Calculated properties

At the r2SCAN+rVV10 level, the band of the bend of CH bonded to two C and Hf (the 5th highest in wavenumber of 6 such; 2 modes per cell) at the reacting site after the step O-H* + (O)2Hf(C5H5)(NMe2)* → (O)3Hf(C5H5)* + HNMe2 (earlier: HfCp(NMe2)3 binds at O-H and loses NMe2 as HNMe2, then the grafted group loses NMe2 as HNMe2 to another O-H) on amorphous SiO2 surface model (OH coverage = 4.1 nm⁻²) (1.5 nm² cell) (remark: not checked against measurements; one small patch, and a learned potential made the glass; the product may have lower forms) shows an infrared intensity (per cell, field normal to the surface) of 13 km/mol.